Computed values

TiCo6Si5Ge in P-6m2; LDA (remark: doubtful: it includes the strain energy of another functional's geometry); enthalpy of formation: -0.6 eV atom⁻¹